DFT results

crystal & symmetry & case & method & remark & result \\
\hline
iridium monosilicide & Pnma & free-standing 0.83 nm thick (101) film, 12-atomic-layer slab, Ir-terminated on both sides, unrelaxed spacing of 0.21 Å to the subsurface Si layer & RPBE on rescaled r2SCAN geometries & this method missed its lab check on elements' work functions & work function 4.47 eV \\
gallium nitride & - & P–Ga defect pair (P$_\text{N}$–Ga$_\text{i}$), μ$_{tot}$(q = +3) = 0 μB, μ$_{tot}$(q = +2) = 1 μB, q = +3 in a metastable atomic configuration & HISS & one charge is never the lowest (negative U); such barriers missed their lab check, and real ones can be far lower & classical capture barrier from the configuration-coordinate curves (electron capture at charge +3) 0.89 eV; Marcus capture barrier (electron capture at charge +3) 0.26 eV; classical capture barrier from the configuration-coordinate curves (hole capture at charge +2) 0.69 eV; Marcus capture barrier (hole capture at charge +2) 0.47 eV \\
baddeleyite-type hafnium oxide & - & Nb–H defect pair (Nb$_\text{Hf}$–H$_\text{i}$), μ$_{tot}$(q = +1) = 1 μB, μ$_{tot}$(q = 0) = 0 μB, q = +1 in a metastable atomic configuration & DFT-HSE06 & a lower electronic state was found; such energies were too low in their lab check & vertical photoionization energy (electron release from charge 0) 5.02 eV \\
sublimation 1/2 Al2(C17H32N3)2(OMe)2(Me)2(s) → AlC19H38N3O(g) (C17H32N3 has SMILES CCN(CC)C(=NC1CCCCC1)[N-]C1CCCCC1) & - & C2/c phase, molecular solid, 2 formula units in each primitive cell & rev-vdW-DF2 & this method missed its lab check on differences between like compounds; probably too high, as the crystal has no thermal expansion or disorder & sublimation entropy at 298 K and 1 bar 294 J/(mol K) \\
single Pd adatom on bare rutile TiO2(110) & - & prior to any reaction with the substrate & rev-vdW-DF2 & the same calculation in r2SCAN+rVV10 missed its lab check; depends on the slab's thickness & binding energy against the free atom (positive if bound) 1.67 eV \\
isolated Al adatom on Al(111) with in-surface Au at a concentration of 1/4 ML & - & - & DFT-PBEsol & not checked against measurements; the added element's arrangement is assumed & hopping diffusion barrier in the easiest direction 0.323 eV; barrier for exchange with a surface atom 0.446 eV \\
the reaction MoH2Cp2* → MoH2(Cp)* + (Cp)* on Mo/Si-terminated tetragonal MoSi2(110) & - & - & rev-vdW-DF2 & this method puts whole depositions too far uphill & reaction energy (each species adsorbed separately) -0.28 eV \\
α-cristobalite SiO2(101) with 4.9 single silanols per nm² & - & band of the O-H stretch of weakly hydrogen-bonded OH bonded to Si (the higher in wavenumber of 2 such; 2 modes per cell) at the reacting site before the step O-H* + BCl3 → O-BCl2* + HCl, 1.6 nm² cell & DFT-PBEsol & such values missed their lab check in r2SCAN+rVV10 & harmonic wavenumber (intensity-weighted mean) 3588 cm-1 \\
the aqueous cleavage of the Si-C bond of Si(OH)F2-CH3 (a cluster model of a low-k organosilicate) by H3PO4 & - & 3 further explicit waters, etchant at 1 mol/L, associative path & ωB97M-V/SMD//B3LYP-D4 & this method missed its lab check & Gibbs energy barrier at 25 °C (largest rise from the reactants or any minimum reached first) 166.0 kJ/mol; log10 of the Eyring rate per bond in s⁻¹ (25 °C, 1 mol/L of etchant) -16.3; log10 of the second-order Eyring rate constant per bond in L mol⁻¹ s⁻¹ (25 °C, dilute limit) -16.3 \\
bare (0001)-oriented cobalt surface & - & C atom (bonded to 2 N, and to Co of the surface) of intact adsorbed 1,3-dimethylimidazol-2-ylidene, θ = 1.19 nm⁻² & PBEsol ΔSCF on r2SCAN+rVV10 geometries & its lab check passed, but had no case like this & core-level C 1s binding energy (from the Fermi level, calibrated to one measured line) 285.71 eV \\
surface-hydroxylated m-ZrO$_2$($\bar{1}$11) (4.5 OH_br/nm²) & - & C atom (bonded to O and Co; one of 2 alike) of intact adsorbed CoCp(CO)2, θ = 0.75 nm⁻² & PBEsol ΔSCF on r2SCAN+rVV10 geometries & not checked against measurements; less sure, as electrons probably drifted into a level that the hole pulls down & core-level C 1s binding-energy shift (relative to C bonded to O and Co in gaseous CoCp(CO)2) -0.46 eV \\
initially bare Cu(111), then modified (added Br: 4.6 per nm²) & - & recoil ejection of CuBr from the surface, kick along the outward normal to the group CuBr as a whole with ligands that it shared with its neighbours, which has 9 Cu-Cu and 2 Br-Cu bonds to the surface and whose Cu lies 2.02 Å below the highest atom, 0.66 nm² cell at 0 K, one trajectory after a recoil of 5.127 eV & r2SCAN molecular dynamics & - & rise of the CuBr (at 22.05 fs) 0.560 Å; rise of the CuBr (at 43.8 fs) 1.07 Å; rise of the CuBr (at 66.62 fs) 1.55 Å; rise of the CuBr (at 93.24 fs) 2.03 Å; rise of the CuBr (at 128.9 fs) 2.56 Å; rise of the CuBr (at 168.9 fs) 3.01 Å \\
N-decorated V_O near the interface of SiO$_2$ on Si$_{0.75}$Ge$_{0.25}$(001) strained to match Si & - & distance from interface 1 into the Si$_{0.75}$Ge$_{0.25}$: 0.3 Å & DFT-HSE06 & one site in one model; the defect moves or rebonds away from this site; this method missed its lab check & transition level above valence band of Si0.75Ge0.25 (+1/-1) 0.18 eV \\
C vacancy with added 3 H near the interface of nitrided SiO2 on the polar faces of 4H-SiC & - & 3.8 Å inside 4H-SiC at interface 1 with nitrided SiO$_2$ (Si face, (0001)) & HISS & one site in one model; one charge is only metastable; the same calculation in HSE06 missed its lab check & transition level above valence band of 4H-SiC (+2/+1) -0.78 eV \\
SiO$_2$ on InGaZnO$_4$ (both amorphous) & - & In atom (bonded to 4 O at 2.00 to 2.47 Å and 1 N at 2.15 Å; bonded to the added N; 0.1 Å into the amorphous SiO2 from the interface) at an O vacancy with added N (charge 0; spin moment 1 μB; 1.3 Å into the amorphous InGaZnO4 from the interface) in a stack & r2SCAN ΔSCF on HSE06 geometries & atoms' shifts narrowly missed their lab check; one small model of the interface; the mean of any spin-split line & core-level In 3d binding-energy shift (relative to the same atom without the defect) -0.10 eV \\
an O vacancy near the interface of Al2O3 on As-terminated GaAs(001) & - & 1.8 Å into the amorphous Al2O3 from interface 1, the upper As-terminated (001) face of GaAs against Al2O3, at a site bonded to 3 Al & TASK & one site in one model; shallow levels aren't counted & stable charge with the Fermi level at the VBM of GaAs 0.00 e; stable charge with the Fermi level at the CBM of GaAs -2 e \\
silicon & - & Zn–Si defect pair (Zn$_\text{Si}$–Si$_\text{i}$), total magnetization (μB): 1 for q = +1, 0 for q = 0 & DD-r2SCAN & it has rearranged away from the named sites & transition level above valence band (+1/0) 0.66 eV; transition level below conduction band (+1/0) 0.48 eV \\
hydroxylated α-Al2O3(1-102), with 4.1 terminal OH and 4.1 bridging OH per nm² & - & N atom (bonded to 2 H and C, and to Al of the surface; donating 2 H bonds to O) of intact adsorbed aniline, coverage 0.82 per nm² & PBEsol ΔSCF on r2SCAN+rVV10 geometries & - & core-level N 1s binding energy (from the vacuum level of the adsorbate-free surface, calibrated to one measured line) 404.50 eV \\
zircon-type hafnium silicate & - & substitutional Sb on the Hf site (Sb$_\text{Hf}$), charge 0, spin 1/2, about D2d symmetry, nucleus: O with 1 Si at 1.62 Å, 1 Hf at 2.11 Å and 1 Sb at 2.31 Å, 2.31 Å from the atom with the most spin, mean of 4 alike & PBEsol on HSE06 geometries & this charge is never the stable one & isotropic ¹⁷O hyperfine coupling a -16.2 MHz; axial ¹⁷O hyperfine coupling b (A∥ = a + 2b) -8.69 MHz; quadrupole coupling eQVzz/h of ¹⁷O 3.05 MHz; net spin on the atom (in its Voronoi cell) 0.056 electrons \\
reaction HfCp2Cl2* → HfCpCl2* + (Cp)* on Hf/N-terminated HfN(100) & - & - & harmonic transition-state theory on optB88-vdW//rev-vdW-DF2 & the same calculation in rev-vdW-DF2 missed its lab check on barriers; DFT didn't follow the whole path & log10 of the forward rate constant in s⁻¹ (200 °C) 11.6; log10 of the forward rate constant in s⁻¹ (300 °C) 11.7; log10 of the forward rate constant in s⁻¹ (400 °C) 11.7; log10 of the backward rate constant in s⁻¹ (300 °C, per site at unit coverages) -2.8; log10 of the reaction probability per collision from the gas (300 °C) 0.0 \\
a single Pt adatom on graphene under 3% of biaxial tension & - & - & transition-state theory on r2SCAN+rVV10 & this method missed its lab check on barriers & rate per path of hopping in the easiest direction (25 °C) 1.6e+09 s⁻¹; rate per path of hopping in the easiest direction (100 °C) 6.8e+09 s⁻¹; rate per path of hopping in the easiest direction (250 °C) 3.5e+10 s⁻¹; rate per path of hopping in the easiest direction (400 °C) 8.6e+10 s⁻¹ \\
GeS$_2$ (amorphous) & - & reaction S-S + HCl → S-Cl + H-S of one molecule with one S-S bond, one bond chosen as typical (2.06 Å), attacked S coordinated by 1 S and 1 Ge, leaving S by 1 S and 1 Ge, angle to the bond 95° & r2SCAN on r2SCAN+rVV10 geometries & barely checked against measurements; a learned potential made the glass; other bonds change too; probably about 0.2 eV too low, to judge by coupled cluster on molecules; the highest of 2 saddles & transition-state energy (relative to the free gas and the empty glass) 1.61 eV; activation barrier (from the molecule's lowest state beside the bond) 1.49 eV \\
adsorbed Si$_2$Cl$_6$ on clean In$_{0.5}$Ga$_{0.5}$As(110) & - & molecular adsorbate, areal density 0.69 nm⁻² & ωB97M-V//r2SCAN+rVV10 & the same calculation in r2SCAN+rVV10 missed its lab check; the alloy is an ordered stand-in; at best metastable, as a reacted form is lower in r2SCAN+rVV10 & adsorption energy (negative if bound) -1.02 eV \\
aqueous oxidation of the Ge-Ge bond of GeH3-GeH3 (a cluster model of germanium) by peracetic acid with HF & - & microsolvated by 3 additional waters, 1 M etchant with its components preassociated, oxidation in a single step & r2SCAN-D4/SMD//B3LYP-D4 & this method missed its lab check; the change with temperature is unreliable; B3LYP-D4 and ωB97M-V disagree, so the saddle may be misplaced; ωB97M-V's barriers for Ge and SiGe are far above those from measured etch rates & log10 of the Eyring rate per bond in s⁻¹ (80 °C, 1 mol/L of preassociated etchant) -2.6 \\
Ge(100)-(2×1), with one H on each dimer atom, after replacing 3.1 H per nm² by F & - & removal of one surface atom as GeF(g), 1.28 nm² cell & HSE06//r2SCAN+rVV10 & not checked against measurements; an upper bound & removal energy (at the easiest site found, with any ligands taken from the surface) 4.78 eV \\
orthorhombic (Pca2_1) Hf$_{0.5}$Zr$_{0.5}$O$_2$(001) ferroelectric capacitor with Mo(110) electrodes at zero bias & - & 8 cation monolayers, chemically ordered alloy, epitaxially strained bcc Mo, ideal abrupt monodomain, nonpolar reference cubic fluorite, W substituted for the electrode metal in the plane next to the film at the top interface, P pointing toward the bottom, away from the top interface & RPBE on r2SCAN+rVV10 geometries & not checked against measurements & shift of the top interface's electron barrier from the unmodified interface's -0.06 eV \\
amorphous indium gallium zinc oxide with an atomic ratio of In:Ga:Zn = 2:1:3 & - & Zn atom (bonded to 4 O; 2.70 Å from the defect) at an O vacancy holding two H (charge 0; as two H on metals; the missing O was bonded to 2 In and 2 Zn; nearest metals In at 2.2 Å, In at 2.2 Å, Zn at 2.4 Å, Zn at 3.1 Å and Zn at 3.1 Å) & HSE06 on r2SCAN geometries & such values missed their lab check; a learned potential made the glass & quadrupole coupling C_Q of ⁶⁷Zn 15.6 MHz \\
Mo(110)-(2×1)-O (θ = 1/2, 3-fold hollow sites) & - & surface O atom (bonded to 3 Mo, and to Mo of the adsorbate; 0.1 Å above the adsorbate-free surface's top heavy atom) beside the adsorbed product of the step MoO2Cl2 → MoO2Cl* + Cl*, θ = 0.89 nm⁻² & PBEsol ΔSCF on r2SCAN+rVV10 geometries & its lab check passed, but had no case like this; the product may have lower forms & core-level O 1s binding energy (from the Fermi level, calibrated to one measured line) 531.19 eV \\
PSG with a cation fraction P/(P + Si) of 1/9 (model Si$_{32}$P$_4$O$_{74}$) & - & reaction P-O + H2S → P-SH + H-O of one molecule with one P-O bond, at a single typical bond 1.55 Å long, where the attacked phosphorus has 4 P–O bonds and the leaving oxygen has 1 O–P and 1 O–Si bonds 152° apart & PBE0-D3(BJ) on r2SCAN+rVV10 geometries & the glass is a bond-switching model & computed gap of the cell at Γ (before the molecule comes) 7.79 eV; computed gap of the cell at Γ (with the molecule beside it, before it reacts) 6.20 eV; computed gap of the cell at Γ (in the product) 7.02 eV \\
gas-phase reaction Cr(Me-amd)3 + H2O → Cr(OH)(Me-amd)2 + HMe-amd & - & Me-amd: N,N'-dimethylacetamidinato & ωB97M-V//PBE0-D3(BJ) & not checked against measurements & Gibbs energy of reaction at 500 K and 1 bar 50 kJ/mol; Gibbs energy of reaction at 700 K and 1 bar 39 kJ/mol \\
amorphous indium gallium zinc oxide with an atomic ratio of In:Ga:Zn = 1:2:1 & - & O atom (bonded to 3 In and 1 Zn; 3.42 Å from the defect) at an O vacancy (charge 0; the missing O was bonded to 1 In and 2 Zn; nearest metals Zn at 1.6 Å, In at 1.6 Å, Zn at 1.9 Å, Ga at 3.4 Å and Ga at 3.6 Å) & DFT-r2SCAN & such values missed their lab check; a learned potential made the glass & quadrupole coupling C_Q of ¹⁷O -1.09 MHz; field-gradient asymmetry η 0.33 \\
PF3 adsorbed on Al/Ru-terminated RuAl(110) & - & - & detailed balance with unit sticking on optB88-vdW//rev-vdW-DF2 & the same calculation in rev-vdW-DF2 missed its lab check on binding energies & log10 of the desorption rate constant in s⁻¹ (200 °C) -4.1; log10 of the desorption rate constant in s⁻¹ (300 °C) -0.5; log10 of the desorption rate constant in s⁻¹ (400 °C) 1.9 \\